First-principles data

crystal; space group; system; method; remark; result; experimental value
In2AlNAs2; #44; -; PET-MAD-S 1.6 (machine-learned potential); -; wavenumber of the lowest-lying optical phonon at the Brillouin zone centre (negative if imaginary) 51.31 cm-1; -
nickel diarsenide (NiAs2); #225; +1.5% uniaxial strain along [110]; PBEsol; without LO-TO splitting; highest optical phonon frequency at Γ 183 cm-1; -
Li3N; P6/mmm; -0.5% biaxial strain in the (0001) plane; PET-OMAD-S+D3(BJ) (machine-learned potential); without LO-TO splitting; highest optical phonon frequency at Γ 756 cm-1; -
GeZrO4; P21/m; -2% uniaxial strain along [010]; HSE06@PBE; -; calculated energy band gap 5.42 eV; -
Al2NP; #156; -; PET-MAD-S 1.6 (machine-learned potential); -; V/N 14.9 Å³ per atom; -
BaSnO2S; #123; at 4 GPa; PBE+D3; -; calculated energy band gap 0.00 eV; -
Mo-Ru compound Mo2Ru3; #164; at 5 GPa; PBEsol; -; N(E) within ~0.2 eV of EF 0.964 states/eV per atom; -
SrMgSi; P4/nmm; -; PBEsol; -; wavenumber of the lowest-lying optical phonon at the Brillouin zone centre (negative if imaginary) 99.49 cm-1; -
CaF2; Fm-3m; -; LDA; -; calculated energy band gap 6.74 eV; band gap 12.0 eV (298 K)
YLiTi2O6; Pmn21; -; SevenNet-0 (machine-learned potential); -; wavenumber of the lowest-lying optical phonon at the Brillouin zone centre (negative if imaginary) 109.2 cm-1; -
Li-Ca-Mg compound LiCaMg2; #123; +1.2% biaxial strain in the (001) plane; MACE-MPA-0 (machine-learned potential); -; wavenumber of the lowest-lying optical phonon at the Brillouin zone centre (negative if imaginary) 135.6 cm-1; -
TiNb2TaC4; P2/m; -0.8% biaxial strain in the (010) plane; PET-MAD-S 1.6 (machine-learned potential); -; "strain energy per atom 2.167 meV atom⁻¹; half-trace of the in-plane stress tensor (compression negative) -4.059 GPa"; -